Computed values

According to HISS, HfNb₆C₂N₅ (space group Imm2) has a computed band gap of 0.00 eV. According to vdW-DF3-opt2, In2GaP3 (space group P-4m2) has a formation energy of -0.24 eV per atom. According to LDA, Ca5Ga2P4 (space group Cmce) has a density of states within about 0.4 eV of the Fermi level of 0.176 states/eV per atom. According to r2SCAN, cotunnite HfO₂ (space group Pnma) (-3% biaxial strain in the (001) plane) has a longest distance from Hf to its first shell of neighbours of 2.499 Å and a strain normal to the (001) plane of 2.522 %.